Calculated properties

compound  space group  theory  compression modulus [GPa]
Zr2WPtSi4  #6  PET-OMat-S (machine-learned potential)  152
VTaC2  #123  optB86b-vdW  317
LiScF4  R-3m  SevenNet-0 (machine-learned potential)  59
AlNO4  P3221  MACE-MPA-0 (machine-learned potential)  83